Calculated properties

N grain-boundary diffusion in the (20-21)[1-210] symmetric tilt GB of HCP Ru by GGA-PBEsol (remark: the same calculation in r2SCAN missed its lab check) => energy of the substitutional N above the most stable state of N there 1.64 eV, energy of the interstitial N above the most stable state of N there 0.00 eV